DFT results

According to r²SCAN+SOC, tetragonal Zr₂TiGe₂ (space group P4/mbm, no. 127) has a calculated E_gap of 0.00 eV.
At the AM05 level, a (010) slab of orthorhombic Ti₂ZnGe₃ (space group Amm2, no. 38) (d_slab = 7.3 Å) shows a calculated E_gap of 0.00 eV.
According to HSE, the (101) surface of SrPd4Si4 (space group I4/m) (8.0 Å film) has a calculated E_gap of 0.00 eV.
According to GGA-PBEsol, a (100) slab of tetragonal HfAuN (space group I4/mmm, no. 139) (d_slab = 3.9 Å) has a calculated E_gap of 0.67 eV.
At the HSE level, monoclinic InGa₃N₂Sb₂ (space group Cm, no. 8) shows a calculated E_gap of 0.00 eV.
At the r²SCAN level, orthorhombic Th₂Al₂C₃ (space group Pnnm, no. 58) shows a calculated E_gap of 0.00 eV.
According to r²SCAN, a (100) slab of tetragonal UCuAs₂ (space group P4/nmm, no. 129) (d_slab = 7.8 Å) has a calculated E_gap of 0.00 eV.
According to HSE12s, a (100) slab of tetragonal RuRhNi₂ (space group I4̄m2, no. 119) (d_slab = 7.2 Å) has a calculated E_gap of 0.00 eV.
At the optB86b-vdW level, InAuAs2 (space group C2/m) shows a calculated E_gap of 0.00 eV.
At the MS-B86bl level, orthorhombic Co₂PtCu₂ (space group Immm, no. 71) shows a calculated E_gap of 0.00 eV.
According to HSE, the (11-20) surface of Lu2Te3 (space group R-3) (7.3 Å film) has a calculated E_gap of 1.92 eV.
At the HISS level, CoNiCu2 (space group R-3m) shows a calculated E_gap of 0.00 eV.